## gas-phase dissociative electron attachment e⁻ + SnH(OMe)3 → Sn(OMe)3⁻ + H
CCSD(T)//ωB97X-D3(BJ) results
remark: not checked against measurements
thermochemical threshold energy at 0 K: -0.09 eV

## exchange reaction Sn(C2H5)(CH3)3(g) + Zn(C2H5)2(g) → Sn(C2H5)2(CH3)2(g) + Zn(C2H5)(CH3)(g)
ωB97X-D3(BJ) results
Sn-C distance (new bond in the first product): 2.14 Å
Sn-C Mayer bond order (new bond in the first product): 0.97
Hirshfeld charge on the Sn in the first product: 0.50 e
Zn-C distance (new bond in the second product): 1.94 Å
Zn-C Mayer bond order (new bond in the second product): 1.01
Hirshfeld charge on the Zn in the second product: 0.48 e